According to r2SCAN+rVV10, BaPdBiO6 (space group P312) has a density of states within about 0.2 eV of the Fermi level of 0.962 states/eV per atom.